Simulation summary

We ran PBEsol on HSE06 geometries on C on O's site next to C on O's site in HfZrO4 (Pc) (polar orthorhombic phase, Hf and Zr in alternate (001) planes, charge -1, spin 1/2, on the O site with 2 Hf and 2 Zr at a mean 2.19 Å and the O site with 2 Hf and 2 Zr at a mean 2.19 Å, about C1 symmetry, nucleus: Hf with 6 O at 2.05 to 2.26 Å and 1 C at 2.33 Å, 3.57 Å from the atom with the most spin) (remark: this charge is never the stable one) and found that its net unpaired spin inside the atomic Voronoi polyhedron is 0.051 electrons. When Mg on Si's site next to interstitial Na in alpha-quartz SiO2 (P3221) (charge 0, spin 1/2, about C1 symmetry, nucleus: O with 1 Si at 1.61 Å, 1 Mg at 1.92 Å and 1 Na at 2.43 Å, 2.34 Å from the atom with the most spin) is calculated with HSE06 hybrid DFT, the isotropic ¹⁷O HFCC is -51.0 MHz, the ¹⁷O anisotropic hfi parameter (A∥ − a)/2 is -69.3 MHz, the ¹⁷O quadrupole coupling constant is -6.44 MHz, the nuclear quadrupole coupling asymmetry η is 0.82, the net unpaired spin inside the atomic Voronoi polyhedron is 0.430 electrons and the s-orbital spin population in the atom's PAW sphere is 0.009 electrons.